Calculated properties

Calculations on the (110) surface of Mg2SeTe (P4/mmm) (14.3 Å film) with SevenNet-0 (machine-learned potential) yield a surface energy of 0.14 J/m². Calculations on H_i[0] in hexagonal CuMg14Nb (P-6m2, No. 187) (48-atom cell, from the pure elements) with AM05 (remark: doubtful: it includes the strain energy of another functional's geometry) yield a formation energy of -0.28 eV. Calculations on Ti_Ni in tetragonal nickel aluminum oxide (I4_1/amd, No. 141) (1 in 4) with PBEsol yield a substitution energy of -4.44 eV. Calculations on Na_Sn in A15 niobium stannide (25% Na) with HSEsol yield a density of states within about 0.4 eV of the Fermi level of 0.873 states/eV per atom. Calculations on tetragonal Pd3Te(110) (I-4, No. 82) (14.4 Å film) with rev-vdW-DF2 yield a work function of 4.79 eV. Calculations on monoclinic Sn5Te6 (C2/m, No. 12) with PBEsol yield a density of states within about 0.4 eV of the Fermi level of 0.485 states/eV per atom, a shear modulus (Hill average) of 15.29 GPa, a Young's modulus (Hill average) of 40.09 GPa, a Poisson's ratio (Hill average) of 0.310, a longitudinal speed of sound in a polycrystal of 2.928 km/s and a transverse speed of sound in a polycrystal of 1.535 km/s. With PBEsol+DMFT, we obtain for rhombohedral Fe6Ge4Zr(0001) (R-3m, No. 166) (6.6 Å film) (remark: not the ground state) a largest lasting moment of a d shell in the paramagnet of 1.941 μB, a largest instantaneous moment of a d shell of 2.437 μB and a mass enhancement of the quasiparticles of 4.490. Calculations on Hf substituting for Bi in BiBO3 (P21/c) (1 in 8) with r2SCAN (remark: doubtful: two programs disagree under PBEsol) yield a substitution energy of -4.96 eV. With SevenNet-l3i5 (machine-learned potential), we obtain for Y_Sc in rhombohedral BiMg2O6Sc (R3, No. 146) (1 in 7) a substitution energy of 0.17 eV. With HSE06, we obtain for tetragonal Cl4Cu3Li (I-42m, No. 121) an electron effective mass of 0.37 electron masses. Calculations on monoclinic Bi2Ge2Se5(010) (Cm, No. 8) (5.7 Å film) with r2SCAN+rVV10 yield an ionization energy of 4.87 eV. Calculations on the (001) surface of BaPdSn (P213) (10.6 Å film) with HSE06 yield a calculated band gap of 0.00 eV.